[rev-vdW-DF2] CHCHC(ads) → CHC(ads) + CH(ads) on δ-Ni2Si(100) with Ni termination, axes b < a < c (remark: not checked against measurements): ΔE_rxn (species adsorbed separately) = 1.14 eV
[r2SCAN+rVV10//rev-vdW-DF2] the reaction SiF2N(CH3)2* → SiFN(CH3)2* + F* on Si-terminated tetragonal MoSi2(112) (remark: not checked against measurements; the surface itself rearranges): ΔE_rxn (species adsorbed separately) = 0.26 eV
[r2SCAN+rVV10//rev-vdW-DF2] CH3CCHCCH(ads) → CH2CCHCCH(ads) + H(ads) on CoAl(110) with mixed Al/Co termination (remark: not checked against measurements; the slab's lower magnetic state isn't used): ΔE_rxn (species adsorbed separately) = -0.46 eV
[RPBE//rev-vdW-DF2] reaction NO* → N* + O* on N-terminated ε-TaN(10-11) (remark: not checked against measurements): ΔE_rxn (species adsorbed separately) = -2.83 eV
[r2SCAN+rVV10//rev-vdW-DF2] the reaction CH3CH2CH2CH3* → CH3CH2CH2CH2* + H* on Ni(111) (remark: not checked against measurements): ΔE_rxn (species adsorbed separately) = 0.03 eV
[r2SCAN+rVV10//rev-vdW-DF2] the reaction CH2NH* → CHNH* + H* on Si/Ti-terminated Ti5Si3(0001) (remark: not checked against measurements; run without spin, with rev-vdW-DF2's change with spin added; the program warned about an electronic state): ΔE_rxn (species adsorbed separately) = -1.61 eV
[ωB97M-V//r2SCAN+rVV10] Si(100)-(2×1) with two H per dimer, one on each dimer atom, reaction Si-H* + SiCl4 → Si-Cl* + SiHCl3, 1.18 nm² cell (remark: not checked against measurements): reaction energy before product desorption, relative to the separated reactants = -0.44 eV, E(separated products) − E(separated reactants) = -0.08 eV, reaction energy for desorption of the gaseous product = 0.36 eV
[optB88-vdW//r2SCAN+rVV10] hydroxylated monoclinic ZrO2(-111) facet bearing 4.5 bridging OH groups per square nanometer, reaction O-H* + MoO2Cl2 → O-MoO2Cl* + HCl at a full inhibitor layer of bis(dimethylamino)dimethylsilane (bound by SiMe2(NMe2)2 + H* → SiC4H12N* + C2H7N; 2.3 per nm²), 1.33 nm² cell (remark: not checked against measurements; other bonds change too; the reference layer relaxed to a lower form): E(separated products) − E(separated reactants) = 0.80 eV
[optB88-vdW//rev-vdW-DF2] Al(N(CH3)2)2I* → Al(N(CH3)2)I* + N(CH3)2* on the Al-terminated γ-TiAl(110) surface (remark: this method puts whole depositions too far uphill): ΔE_rxn (species adsorbed separately) = 0.08 eV
[r2SCAN+rVV10//rev-vdW-DF2] breakdown of CH3C(C)CCH2 already adsorbed on ruthenium (0001) into CH3CC* and CH2C* (remark: not checked against measurements): ΔE_rxn (species adsorbed separately) = -0.26 eV
[optB88-vdW//r2SCAN+rVV10] bare Pt(111) slab, reaction Ru(tmm)(CO)3 → C7H5O3Ru* + H* (by C-H scission; Ru(tmm)(CO)3 = tricarbonyl(trimethylenemethane)ruthenium) at a full inhibitor layer of trimethoxy(propyl)silane (bound by Si(nPr)(OMe)3 → SiC6H15O3* + ½ H2; 1.8 per nm²), 1.67 nm² cell (remark: not checked against measurements): reaction energy before product desorption, relative to the separated reactants = 0.13 eV
[HSE06-D3(BJ)//r2SCAN+rVV10] OH-terminated amorphous HfO2 (6.7 OH nm⁻²), reaction O-H* + HfCl4 → O-HfCl3* + HCl at a full inhibitor layer of benzenethiol (bound by PhSH + OH* → C6H5S* + H2O; 4.2 per nm²), less one molecule per cell,, 1.19 nm² cell (remark: not checked against measurements; one patch of a glass that a learned potential made): E(separated products) − E(separated reactants) = 0.47 eV
[r2SCAN+rVV10] Si0.5Ge0.5(100)-(2×1) with one H per dimer atom, etch step H(g) → H (on its neighbour Ge), with the surface's Ge-Ge parted (the first reaction of H• near the Ge-Ge back bond of (*Ge)2(*SiH)GeH), 1.22 nm² cell (remark: not checked against measurements; one random arrangement of the alloy): ΔE_rxn (separated reactants → product) = -1.03 eV
[r2SCAN+rVV10//rev-vdW-DF2] CH3CNCH* + O* → CH2CNCH* + OH* step on the (111) surface of Ir (remark: not checked against measurements): ΔE_rxn (species adsorbed separately) = 0.18 eV
[optB88-vdW//r2SCAN+rVV10] bare W(110) slab, reaction [CH3S]* + HfCl4 → Cl* + [CH3S]HfCl3 at a full inhibitor layer of methanethiol (bound by MeSH → CH3S* + ½ H2; 8.1 per nm²), less one molecule per cell,, 1.48 nm² cell (remark: not checked against measurements; the reference layer relaxed to a lower form): E(separated products) − E(separated reactants) = 1.11 eV
[RPBE//rev-vdW-DF2] Co(CH2CHCH2)(CO)3* → Co(CH2CHCH2)(CO)2* + CO* on Co/Si-terminated CoSi(100) (remark: this method puts whole depositions too far uphill): ΔE_rxn (species adsorbed separately) = -2.08 eV